Simulation summary

Tl at the Σ7 (321)[-111] symmetric tilt grain boundary in fcc Au, one solute atom per 0.95 nm²
functional: DFT-r2SCAN
remark: only its sign was checked against measurements
Rice-Wang change in the work of separation per solute atom (negative if embrittling) (solute at its most stable site on either fracture surface): -0.99 eV
change in the work of separation per area (solute at its most stable site on either fracture surface): -0.17 J/m²

Σ3 asymmetric tilt GB in fcc Rh, (55-1) plane of one grain facing (117) of the other, tilt axis [1-10]
functional: DFT-PBEsol
remark: the same calculation in r2SCAN missed its lab check
grain boundary energy: 1.128 J/m²

thermal ALD of RuAl on Al-terminated RuAl(100) from Ru(dmbd)(CO)3, then Al(N(CH3)2)3, then H2, doses: 10 Pa for 2 s then 100 Pa for 10 s then 100 Pa for 10 s, with 5 s purges, dmbd: 2,3-dimethylbutadiene
functional: a mean-field microkinetic model on RPBE//rev-vdW-DF2 (worse than guessing on published processes)
remark: this model missed its lab check; growth from the precursor alone may be false; the model has no sink for the precursor's carbon, so any that stays limits growth; no growth of RuAl; that may be false, as this functional puts deposition too far uphill; the co-reactant alone keeps depositing its own metal; not yet steady
net Al growth per cycle (200 °C): 0.22 atoms/nm²
net Ru growth per cycle (200 °C): 0.00 atoms/nm²

amorphous SiO2, one H2 molecule, at one cell's lowest site, centred 3.04 Å from the nearest atom of the undisturbed glass, closest contact H to O 2.75 Å
functional: r²SCAN+rVV10
remark: not checked against measurements; a learned potential made the glass
solution energy (from the free gas, negative if bound): -0.14 eV
zero-point correction to the solution energy: 0.06 eV

tantalum–CH3C(CH2)(CH3)N fragment on the Si-terminated TaSi2(10-12) surface
functional: rev-vdW-DF2
shortest bond from adsorbate Ta to surface Si: 2.52 Å
shortest bond from adsorbate Ta to surface Ta: 3.06 Å
shortest bond from adsorbate N to surface Si: 1.75 Å
shortest bond from adsorbate N to surface Ta: 2.31 Å
longest Ta-C bond length within the adsorbate: 2.76 Å
longest C-C bond length within the adsorbate: 1.55 Å

Ge-doped t-ZrO2 (P42/nmc, 18.8% Ge on cation sites), zero stress, one Zr26Ge6O64 special quasirandom structure (SQS)
functional: DFT-r2SCAN
remark: not checked against measurements; the tetragonal cell is distorted, and is tetragonal only on average; the atoms moved further after the cell was relaxed, which leaves some stress
shortest edge of the pseudocubic cell: 5.032 Å
middle edge of the pseudocubic cell: 5.033 Å
longest edge of the pseudocubic cell: 5.262 Å

acid ionization [Co(C2O4)(H2O)4](aq) ⇌ H⁺(aq) + [Co(C2O4)(OH)(H2O)3]⁻(aq), ligand, in any protonation state: oxalate
functional: ωB97M-V/SMD//B3LYP-D4 with 12 explicit outer waters
remark: this method missed its lab check; the method's mean absolute error on like measurements is 1.6 log units
pKa at 25 °C: 11.5
standard Gibbs energy of reaction at 25 °C: 65.8 kJ/mol

beta-trisilicon tetranitride, Si-site Ag, minimum-energy configuration at every charge state
functional: DFT-r2SCAN
remark: not checked against measurements
transition level above valence band (-2/-3): 2.70 eV
pressure coefficient of the transition level's height above the valence band (-2/-3): 11 meV/GPa
pressure coefficient of the transition level's depth below the conduction band (-2/-3): 4 meV/GPa

bare Mo(110), Cl atom (bonded to 3 Mo of the surface) of reacted HCl (split into Cl (on Mo) and H (on Mo)), coverage 0.89 per nm²
functional: r²SCAN on r²SCAN+rVV10 geometries
remark: other products may be lower
Bader charge of Cl (ground state): -0.64 e
Bader charge of Cl (with the core hole, counting its charge): -0.12 e
adsorbate's gain of Bader electrons with the core hole (which overstates the charge transfer): 0.48

reaction Ti(CH3CH(CH3)OH)(CH3CH(CH3)O)3(NH2)* → Ti(CH3CH(CH3)O)3(NH2)* + CH3CH(CH3)OH* on N/Ti-terminated TiN(100)
functional: optB88-vdW//rev-vdW-DF2
remark: this method puts whole depositions too far uphill
reaction energy (each species adsorbed separately): -0.26 eV

N vacancy in the near-interface region of Si3N4 on polar-face Al0.25Ga0.75N, 1.8 Å into amorphous Si3N4 from interface 2 (N face, (000-1), of Al0.25Ga0.75N), site bonded to 3 Si
functional: DFT-HSE06
remark: one site in one model
net spin moment (charge state -1): 0.00 μB
shortest distance across the vacancy, Si-Si (charge state -1): 2.44 Å

out-diffusion of fluorine at the (111) face of copper, F_sub → F_ads at 2.0 atoms nm⁻², minimum-energy sites, subsurface site taken within the first 2.15 Å
functional: BEEF-vdW on rescaled rev-vdW-DF2 geometries
remark: not checked against measurements
overall barrier (without zero-point energy): 0.00 eV

the sublimation 1/2 Y2(C2H12B2N)6(s) → YB6C6H36N3(g) (C2H12B2N has SMILES [BH3-][N+]([BH3-])(C)C), molecular crystal, space group Pna21, 4 formula units per primitive cell
functional: r²SCAN-D4//rev-vdW-DF2
remark: the same calculation in rev-vdW-DF2 missed its lab check on differences between like compounds
static sublimation energy (no vibrations): 184.7 kJ/mol
sublimation enthalpy at 298 K (estimated as the static energy minus 2RT): 179.8 kJ/mol

amorphous In-Ga-Zn oxide (In:Ga:Zn = 2:1:1), O atom (bonded to 2 In, 1 Ga and 1 Zn at 1.82 to 2.44 Å), defect-free, quenched sample 2
functional: DFT-r2SCAN
remark: such values missed their lab check; a learned potential made the glass
quadrupole coupling C_Q of ¹⁷O: 4.81 MHz
field-gradient asymmetry η: 0.36

Σ13 (31-40)[0001] symmetric tilt grain boundary in hcp Re
functional: DFT-r2SCAN
remark: not checked against measurements
work of separation to the crystal's plain, relaxed faces: 5.11 J/m²
work of cleaving the perfect crystal on the boundary's planes: 6.64 J/m²

low-density amorphous InGaZnO4 (4.75 g/cm³), O atom (bonded to 1 In, 1 Ga and 1 Zn; 2.72 Å from the defect) at interstitial H (charge -1; as a hydroxyl; nearest metals Ga at 2.4 Å, Zn at 2.6 Å, In at 2.8 Å, Zn at 3.3 Å and Zn at 3.4 Å)
functional: DFT-r2SCAN
remark: not checked against measurements; a learned potential made the glass; metals trap two of the electrons, and in HSE06 such forms are almost never as stable as charge +1; includes a lasting rearrangement of the glass; without the cell's charged background, about 0.2 eV higher per unit of positive charge; with the core hole its sign may differ
initial-state O 1s binding-energy shift (relative to its element's mean in the defect-free film): -0.02 eV
initial-state O 1s binding-energy shift (relative to the same atom without the defect): -0.39 eV

dissociation of adsorbed CH3CH2CH into adsorbed CH3CH2C and H on Ni/Si-terminated NiSi(010) (b < a < c setting)
functional: harmonic transition-state theory on RPBE//rev-vdW-DF2
log10 of the forward rate constant in s⁻¹ (200 °C): 4.7
log10 of the forward rate constant in s⁻¹ (300 °C): 6.2
log10 of the forward rate constant in s⁻¹ (400 °C): 7.2
log10 of the backward rate constant in s⁻¹ (300 °C, per site at unit coverages): 7.7

single O2 molecule in an interstitial position in amorphous 5:1 In-Zn oxide, mean across sites adjacent to voids
functional: HSE06 (relaxed in HSE06)
remark: a learned potential made the glass; not checked against measurements, and a related check on crystals missed
effective correlation energy U: 0.42 eV

Ta substituting for W in amorphous W2N, averaged over sites
functional: DFT-r2SCAN
remark: a learned potential made the glass
Bader charge of Ta: 0.96 e
Bader volume of Ta: 14.3 Å³
magnetic moment of Ta: 0.0 μB
distance from Ta to its nearest atom: 2.38 Å

sinoite (disilicon dinitride oxide), Si-site Ti
functional: DFT-r2SCAN
remark: the spin is unsure
unpaired electrons (charge 0): 0.0
unpaired electrons (charge -1): 1
unpaired electrons (charge -2): 0.0
unpaired electrons (charge -3): 1
local moment on the Ti atom (charge -1, in its PAW sphere): 0.86 μB
local moment on the Ti atom (charge -3, in its PAW sphere): 0.81 μB

gaseous HfF4(PMe3)⁻, doublet, anion of: tetrafluoro(trimethylphosphine)hafnium
functional: ωB97X-D3(BJ)
remark: the ion is at best metastable
Hirshfeld charge on the Hf atom: 0.41 e
Hirshfeld charge on each F atom: -0.35 e
Hirshfeld charge on the trimethylphosphine ligand: 0.00 e
Hirshfeld spin population on the Hf atom: 0.63
lowest Hirshfeld spin population on one F atom: 0.01
highest Hirshfeld spin population on one F atom: 0.04

HfNCl adsorbate on the Hf/N-terminated HfN(100) facet
functional: rev-vdW-DF2
net Bader charge on the adsorbate: -0.90 e
work function change on adsorption (one adsorbate per 1.03 nm²): 0.97 eV
highest harmonic wavenumber of the adsorbate: 723 cm-1

monoclinic HfO2 in P21/c, interstitial Au, charge 0, spin 1/2, about C1 symmetry, nucleus: O with 3 Hf at 2.03 to 2.16 Å, 2.71 Å from the atom with the most spin
functional: r²SCAN on HSE06 geometries
remark: this charge is never the stable one; in a test radical the isotropic part was over 25% off the all-electron value
isotropic ¹⁷O hyperfine coupling a: -17.0 MHz
axial ¹⁷O hyperfine coupling b (A∥ = a + 2b): -8.30 MHz

transition state for the gas-phase protolysis reaction Zn(C2H5)2 + HCl → Zn(C2H5)Cl + C2H6, S = 0 pathway
functional: ωB97X-D3(BJ)
Zn-C distance (breaking bond): 2.07 Å
Zn-C Mayer bond order (breaking bond): 0.69
H-Cl distance (breaking bond): 1.49 Å
H-Cl Mayer bond order (breaking bond): 0.56
Zn-Cl distance (forming bond): 2.60 Å
Zn-Cl Mayer bond order (forming bond): 0.33

dissociative ionization of gas-phase RuBr2(CO)3 by electron impact to give RuBr(CO)3⁺ + Br + 2e⁻
functional: ωB97M-V//ωB97X-D3(BJ)
remark: not checked against measurements
thermochemical threshold energy at 0 K: 10.34 eV

substitutional gallium impurity on a host site 3.9 Å below the stepped (10-15) face of ruthenium
functional: rev-vdW-DF2
height of Ga above the clean surface's top atoms: -3.86 Å
displacement of Ga from the lattice site: 0.02 Å
distance from Ga to the nearest Ru: 2.66 Å
Bader charge of Ga: 0.42 e
largest displacement of a host atom: 0.06 Å

CaF2 in Fm-3m, B on Ca's site, in the growth that favours it most, with chemical potentials relative to the elements of 0 eV for B and -4.27 eV for Ca
functional: r²SCAN with HSE06 band edges
remark: an unsure finite-size correction; not checked against measurements
formation energy with Fermi level at valence band top (charge -3): 28.38 eV

the aqueous reaction HF + H9N3O2Si3 (SMILES O[Si]1(O)N[SiH2]N[SiH2]N1) → SiF(OH)2(NHSiH2NHSiH2NH2), undissociated molecules at 1 mol/L in pure water, no explicit solvent
functional: LC-ωPBE-D3(BJ)/SMD//B3LYP-D4
remark: checked against only a few measurements; the continuum hydrates HF too weakly
Gibbs energy of reaction at 25 °C: -65.5 kJ/mol

aqueous cleavage of the Zn-O bond of Zn(OH)(H2O)2-OSn(OH)3 (a cluster model of an oxide of In, Ga, Zn or Sn, such as IGZO or ITO) by water, pure-water hydrolysis, 3 explicit water molecules added
functional: B3LYP-D4/C-PCM
remark: this method missed its lab check; the metal has fewer neighbors than in many solids, so may react far more easily than its film; the metal may hold too few waters; ωB97M-V's barriers on metals are below measured ones; forms with a further bridge, which can be much lower, were left out
Gibbs energy rise at 25 °C (between the two points that set ωB97M-V's barrier): 32.6 kJ/mol

interstitial O2 molecule in a-InGaZnO of composition In:Ga:Zn = 2:3:1
functional: HSE06 (relaxed in HSE06)
remark: a learned potential made the glass; not checked against measurements, and a related check on crystals missed
standard deviation over sites beside voids of the effective correlation energy U: 0.36 eV

gas-phase reaction BiOCl⁻ → BiO⁻ + Cl
functional: ωB97M-V//ωB97X-D3(BJ)
remark: not checked against measurements
dissociation energy at 0 K: 3.72 eV

gas-phase ion-pair formation e⁻ + RuCpH(CO)2 → RuH(CO)2⁺ + Cp⁻ + e⁻
functional: B2GP-PLYP-D3(BJ)//ωB97X-D3(BJ)
remark: not checked against measurements
thermochemical threshold energy at 0 K: 10.58 eV